Calculated properties

| Compound | Case | Method | Remark | Mean bridging-anion bond angle between neighbouring octahedra [°] | Greatest deviation of any interaxial angle from 90° [°] |
|---|---|---|---|---|---|
| perovskite cell of 8 CaTiO$_{3}$ units with co-substitution of 3 Ca by Nd and 3 Ti by Al | SG P1, 1 SQS cell, unstressed, pc axes a ≤ b ≤ c | PBEsol | not checked against measurements; the perovskite cell's tilts and polarity may come from its cation order | 157.2 | 0.4 |